First-principles data

| Compound | Space group | Method | Mean bond length at the W site for 6-fold coordination [Å] |
|---|---|---|---|
| WNb2HfO8 | Pmmm, orthorhombic | DFT-PBEsol | 2.011 |